First-principles data

formula & symmetry & theory & net magnetization [Bohr magnetons per atom] \\
\hline
Ca$_4$SbAsO & I4mm & DFT (r2SCAN) & 0.0 \\
K$_3$Mo$_2$Cl$_9$ & R3 & r2SCAN+U+rVV10 & 0.0 \\
Ba2BiI & R-3m & DFT (PBE) & 0.0 \\
Gd$_4$O$_4$Se$_3$ & Amm2 & DFT (r2SCAN) & 0.0 \\
TlTiNbO$_5$ & P2$_1$/m & r2SCAN+rVV10 & 0.0 \\
Cu$_2$InGaTe$_4$ & I-4 & DFT (r2SCAN) & 0.0 \\
La$_2$AgAu$_2$Al$_5$ & Ibam & DFT (r2SCAN) & 0.0 \\
Cs$_5$NaSe$_3$ & Amm2 & r2SCAN+rVV10 & 0.0 \\
CsNbCl6 & R-3 & r2SCAN+rVV10 & 0.0 \\
BaZn(CO3)2 & R-3c & DFT (r2SCAN) & 0.0 \\
As$_2$Te$_2$Se & Cm & DFT (r2SCAN) & 0.0 \\
TiMo$_4$As$_4$ & Cm & DFT (r2SCAN) & 0.0 \\
Ti$_2$NiBe$_3$ & R-3m & DFT (r2SCAN) & 0.3 \\
V$_2$Si$_2$O$_7$ & C2/m & DFT (r2SCAN) & 0.0 \\
W2Co3Ni3 & P63/mmc & DFT (r2SCAN) & 0.0 \\
MnTa$_2$O$_6$ & R3 & DFT (PBE) & 0.0 \\